Simulation summary

1. pristine (0001) facet of α-phase Al2O3, F atom (in F4W; bonded to W; one of 3 alike) of reacted WF6 (split into F4W (on Al and O) and 2 × F (on Al)), surface coverage 0.73 nm⁻²: r²SCAN on r²SCAN+rVV10 geometries (remark: other products may be lower; less sure, as electrons probably drifted into a level that the hole pulls down) atoms-in-molecules (AIM) charge on F with the core vacancy present and its charge counted 0.05 e, Bader electrons gained by the adsorbate upon core-hole creation (overestimates the charge transfer) 0.37
2. dehydrated amorphous SiO2 with strained, exposed Si sites and 1.4 free OH/nm², F atom (in C4F6; bonded to C; F-C 1.31 Å; one of 2 alike) of reacted hexafluorobutadiene (inserted into a surface Si-O bond), surface coverage 0.69 nm⁻²: r²SCAN on r²SCAN+rVV10 geometries (remark: one small patch, and a learned potential made the glass; the surface is metastable, as it has a lower form; other products may be lower) ground-state Bader charge of F -0.65 e, atoms-in-molecules (AIM) charge on F with the core vacancy present and its charge counted 0.08 e, Bader electrons gained by the adsorbate upon core-hole creation (overestimates the charge transfer) 0.13